Simulation summary

Calculations on fluorinated anatase TiO2(101), with 5.2 terminal F and 5.2 bridging F per nm², after adsorbing 3.4 HF per nm² (1.16 nm² cell) with r2SCAN+rVV10 (remark: a rebuilt layer, which a real surface needn't reach; from a provisional projection) yield a mean ICOHP of the intact back bonds to F, O before the modification (lifted surface Ti bonded to 3 F of the added atoms) of -3.52 eV and a mean ICOHP of the intact back bonds to F, O after the modification (lifted surface Ti bonded to 3 F of the added atoms) of -2.32 eV.